KCoC4O4 (C2/c)
functional: r2SCAN
conduction-band effective mass: 9.40 m0

AgBr3 (R-3m)
functional: r²SCAN+rVV10
conduction-band effective mass: 0.29 m0

NH4(HF)4F (I41/a)
functional: r²SCAN+rVV10
conduction-band effective mass: 0.62 m0

PbPuRuO6 (P-31c)
functional: r2SCAN
conduction-band effective mass: 17.00 m0

HfWO4 (Cmmm)
functional: r²SCAN+U
conduction-band effective mass: 1.10 m0

Cu5PS4Cl2 (Amm2)
functional: r2SCAN
conduction-band effective mass: 0.59 m0

Rb2KMoO4 (C2)
functional: r²SCAN+U
conduction-band effective mass: 0.91 m0

potassium hydrogen disulfate (P2_1/c)
functional: r2SCAN
conduction-band effective mass: 0.67 m0